First-principles data

| compound | symmetry | case | method | remark | effective mass of electrons [m_e] |
|---|---|---|---|---|---|
| Mg$_7$ZnO$_8$ | No. 10 | - | r2SCAN | - | 0.38 |
| h-boron nitride | - | -1.5% uniaxial strain along [0001] | non-SCC DFTB+LJ (tight binding) | - | 0.56 |
| LuAlHfO$_5$ | No. 38 | - | PBEsol | - | 0.51 |
| NaCuO | No. 123 | - | PBE+D3 | - | 0.55 |
| Ga$_4$Te$_3$Se | No. 156 | - | r2SCAN | doubtful | 0.15 |
| Ga$_3$AlSb$_4$ | No. 38 | - | LDA | doubtful: the gap is so narrow that the bands may be inverted | 0.02 |
| Ca$_2$OBr$_2$ | No. 65 | - | PBE | - | 0.34 |
| cadmium iodide | - | two-dimensional (2D) nanosheet, +1% biaxial strain in its plane | LDA | - | 0.43 |
| ZrTi$_3$O$_8$ | No. 8 | - | PBEsol | doubtful | 2.15 |
| BiSeBr | Pnma | on the lattice of BiSeI | r2SCAN | - | 0.33 |
| In$_2$Ga$_5$P$_7$ | No. 160 | - | PBE | - | 0.08 |
| HfSnO$_4$ | No. 26 | on the lattice of HfTiO4 | PBE+U | - | 0.68 |
| TiSiC2 | P63mc | -0.8% biaxial strain in the (11-20) plane | SCAN | - | 0.67 |
| Sn$_4$Se$_5$S$_3$ | No. 8 | +4.5% uniaxial strain along [001] | LDA | doubtful | 0.42 |
| Ga$_5$InP$_4$As$_2$ | No. 8 | - | PBE | - | 0.09 |
| Cu$_2$InAlSe$_4$ | No. 164 | +2.25% uniaxial strain along [11-20], other dimensions held | PBEsol+D3 | doubtful | 0.30 |
| Zn2SiGeN4 | Pc | - | LDA | - | 0.27 |
| double perovskite Ca$_2$TiSiO$_6$ | - | +3% biaxial strain in the (001) plane | PBEsol | - | 1.04 |
| Hf$_2$GeSiO$_8$ | No. 35 | +5.4% shear strain between [001] and [100] | PBE | - | 0.64 |
| lead indium niobate | No. 38 | - | PBE | doubtful | 0.87 |
| InAl$_7$N$_8$ | No. 8 | - | PBEsol | - | 0.30 |
| Sn$_2$PtS$_4$Se$_2$ | No. 164 | - | LDA | doubtful: the gap is so narrow that the bands may be inverted | 0.32 |
| 2H-tin disulfide | No. 164 | -0.8% biaxial strain in the (0001) plane | LDA | - | 0.36 |
| SnPbSSe | - | two-dimensional (2D) nanosheet, +0.75% biaxial strain in its plane | GLLB-SC | - | 0.20 |